According to ωB97M-V/SMD//B3LYP-D4, the Si–N bond-breaking reaction between OH⁻ and a cluster mimicking silicon nitride (SiF3-NH2) under aqueous conditions (microsolvated by 3 extra waters, 1 mol/L etchant, associative route) (remark: this method missed its lab check; in ωB97M-V/SMD it lies below a neighboring minimum, so is no barrier from that side) has a Gibbs energy of the second transition state relative to the separated reactants (2 H transfers, 25 °C) of 11.9 kJ/mol and a Gibbs energy of the fourth transition state relative to the separated reactants (H transfer, 25 °C) of -46.9 kJ/mol.

At the r2SCAN meta-GGA level, W substituting for Ag at the (111) coherent twin boundary in silver (Ag) (space group Fm-3m) (remark: this method missed its lab check) shows a change in the fault energy per 1% of sites (estimated for a dilute random solution) of 1.2 mJ/m².

At the r2SCAN+rVV10 level, the etch step (*O)2SiF2 + HF(g) → (*O)SiF3 + *OH (HF breaking the Si-O back bond) on hydroxylated α-quartz SiO2(0001) with 9.7 geminal silanols per nm² (in-plane supercell area: 1.44 nm2) shows a length of the new Si-F bond in the product of 1.58 Å and a length of the new O-H bond in the product of 0.97 Å.

At the optB88-vdW//rev-vdW-DF2 level, Co(CO)* on Si-terminated CoSi2(111) precovered with 16.1 Si*/nm² (periodic surface cell of 1.12 square nanometres) (remark: the same calculation in rev-vdW-DF2 missed its lab check on clean surfaces) shows a formation energy (against Co(s), CH4(g), H2O(g) and H2(g)) of 1.13 eV and a change in adsorption energy from the clean surface (positive if weaker) of 0.69 eV.

According to LAK on r2SCAN geometries, an O atom (bonded to 1 In and 2 Ga; 2.24 Å from the defect) at an O vacancy (charge 0; the missing O was bonded to 1 In, 2 Ga and 1 Zn; nearest metals In at 1.2 Å, Ga at 1.7 Å, Ga at 2.3 Å, Zn at 2.6 Å and In at 3.6 Å) in amorphous InGaZnO4 quenched at 270 K/ps (remark: such values missed their lab check; a learned potential made the glass) has a quadrupole coupling C_Q of ¹⁷O of 4.98 MHz.

According to transition-state theory on RPBE//r2SCAN+rVV10, the reaction SiCl2(g) + Cl* → SiCl3* (insertion in a surface bond) at a surface Si atom on chlorine-covered silicon (001)-2×1 surface with a single subsurface phosphorus atom immediately under the reacting site (2.36 nm² simulation cell) (remark: not checked against measurements) has a log10 of the rate of crossing the barrier in s⁻¹ (from the gas at 1 Torr, per free site, 400 °C) of -5.8, a log10 of the rate of crossing the barrier in s⁻¹ (from the gas at 1 Torr, per free site, 600 °C) of -4.2, a log10 of the rate of crossing the barrier in s⁻¹ (from the gas at 1 Torr, per free site, 800 °C) of -3.1 and a log10 of the rate of crossing the barrier in s⁻¹ (from the gas at 1 Torr, per free site, 1000 °C) of -2.3.

At the DFT (PBEsol) level, a single Zn adatom on 1 ML pseudomorphic Zn/Cu(100) (remark: not checked against measurements; the added element's arrangement is assumed) shows a hopping diffusion barrier in the easiest direction of 0.242 eV and a barrier for exchange with a surface atom of 0.159 eV.

At the transition-state theory on r2SCAN+rVV10 level, the reaction Mo(CO)6 → Mo(CO)5* + CO* at a full inhibitor layer of ethanethiol (bound by EtSH → C2H5S* + ½ H2; 6.1 per nm²), less one molecule per cell, on W (110), bare (surface cell area 1.48 nm², p = 10 Pa) (remark: not checked against measurements; from a constrained structure, not a true saddle; the inhibitors move aside, over an unknown barrier; the top may be a constrained point on the way into the layer; with estimated vibrations) shows a Arrhenius activation energy of the reaction from the adsorbed state (250 °C) of 0.25 eV, a log10 of the prefactor of the reaction from the adsorbed state in s⁻¹ (250 °C) of 12.1, a log10 of the rate constant of the reaction from the adsorbed state in s⁻¹ (250 °C) of 9.7 and a log10 of the reaction probability per collision (250 °C) of -3.2.

At the HSE06 hybrid DFT level, interstitial Ag in beta-Si3N4 (space group P63/m) (net spin 0 μB at charge +1 and 1 μB at charge 0) (remark: such energies were too low in their lab check) shows a vertical emission energy if radiative (electron capture at charge +1) of 0.46 eV, a vertical photoionization energy (electron release from charge 0) of 2.14 eV, a vertical emission energy if radiative (hole capture at charge 0) of 3.62 eV and a vertical photoionization energy (hole release from charge +1) of 5.31 eV.

According to r2SCAN meta-GGA, an In atom (bonded to 5 O; 3.87 Å from the defect) at interstitial H (charge +1; as a hydroxyl; nearest metals Ga at 2.4 Å, In at 2.7 Å, Ga at 3.0 Å, Ga at 3.0 Å and In at 3.1 Å) in a-In-Ga-O (cation ratio In:Ga = 1:1) (remark: such values missed their lab check, which had only other elements; a learned potential made the glass) has a quadrupole coupling C_Q of ¹¹⁵In of -173 MHz and a field-gradient asymmetry η of 0.74.

At the ωB97X-D3(BJ) level, gaseous Rh(SiH2Cl)Cl2(CO) shows a dipole moment of 2.08 D.

At the PBE0-D3(BJ)/SMD//B3LYP-D4 level, Si-N cleavage by F⁻(aq) + NH4⁺(aq) in Si(NH2)3-N(SiH3)2 (SiN cluster model) (reactants plus 3 explicit H2O, preformed etchant complex conc. 1 M, associative mechanism) (remark: this method missed its lab check) shows a Gibbs energy of the third intermediate relative to the separated reactants (adduct, 25 °C) of -14.8 kJ/mol, a Gibbs energy of the fourth transition state relative to the separated reactants (Si-N breaks, 25 °C) of 50.0 kJ/mol and a Gibbs energy of the product complex relative to the separated reactants (25 °C) of -38.9 kJ/mol.

At the r2SCAN-D4//ωB97X-D3(BJ) level, the gas-phase ion-pair formation e⁻ + SnH3(NHtBu) → SnH2(NHtBu)⁺ + H⁻ + e⁻ (remark: not checked against measurements) shows a thermochemical threshold energy at 0 K of 8.83 eV.

At the optB88-vdW//rev-vdW-DF2 level, the reaction RhCp(CO)* → Rh(CO)* + (Cp)* on Si-terminated MnP-type RhSi(011) (axes b < a < c) (remark: this method puts whole depositions too far uphill) shows a reaction energy (each species adsorbed separately) of 0.19 eV.

According to RPBE//rev-vdW-DF2, the reaction SiN(CH3)2* → N(CH3)2* + Si* on Si-terminated PtSi(011) (axes b < a < c) (remark: not checked against measurements) has a reaction energy (each species adsorbed separately) of -0.33 eV.

At the scalar-relativistic ωB97M-V level, an isolated pair of neutral Zr and In atoms (lowest electronic state found, spin-unrestricted) (remark: unlike r2SCAN's) shows a net number of unpaired spins (2.6 Å apart) of 3.